First-principles data

1. ScAl [Pm-3m], Ag migration by the vacancy mechanism, on Al's site, paired with a vacancy of Al: RPBE on r2SCAN geometries (remark: not checked against measurements) binding energy of the solute–vacancy pair (positive values mean binding) -0.02 eV
2. amorphous InGaZnO4, O atom (bonded to 1 In, 1 Ga and 2 Zn; to 1 In, 1 Ga and 1 Zn without the defect; 3.97 Å from the defect) at an O vacancy holding two H (charge 0; as one H on metal and a hydroxyl; the missing O was bonded to 3 In; nearest metals In at 2.0 Å, In at 2.2 Å, In at 2.3 Å, Zn at 3.0 Å and In at 3.2 Å): r2SCAN meta-GGA (remark: not checked against measurements; a learned potential made the glass; includes a lasting rearrangement of the glass; with the core hole its sign may differ) initial-state ΔBE(O 1s) vs. the O mean in the defect-free film -0.25 eV, change in the atom's initial-state O 1s binding energy on introducing the defect -0.06 eV
3. AlAs, Al antisite on the As site (Al_As), μ_tot(q = +2) = 2 μB, μ_tot(q = +1) = 3 μB: DD-r2SCAN (remark: one charge is never the lowest (negative U); such values missed their lab check) E_em for electron capture at q = +2 (vertical, if radiative) 1.42 eV, vertical photoionization energy for hole emission from charge state +2 0.93 eV
4. cubic Zn₄SeS₃ [P4̄3m], Ag replacing Zn (Ag_Zn), alloy with ordered site occupancies: r2SCAN meta-GGA number of unpaired spins in charge state 0 1, number of unpaired spins in charge state -1 0.0